formula & system & theory & remark & result \\
\hline
a-Si$_3$N$_4$ with an areal density of 4.3 per nm² for NH$_2$ and 4.3 per nm² for NH & WF6 adsorbed on a full inhibitor layer of acetylacetone (enol) (bound by Hacac + NH2* → C5H7O2* + NH3; 3.4 per nm²), less one molecule per cell,, 10 Pa gas pressure, 1.16 nm² cell & transition-state theory on optB88-vdW//r²SCAN+rVV10 & not checked against measurements; one patch of a glass that a learned potential made; the slab has a lower form; with estimated vibrations & log10 of the equilibrium site occupancy (fraction of sites) by the intact molecule at 400 °C, neglecting reactions -8.0 \\
cubic diamond (C) & Li$_\text{C}$ & DD-RSH-CAM & - & full width at half maximum of the emission band at 300 K for electron capture at charge 0 0.35 eV \\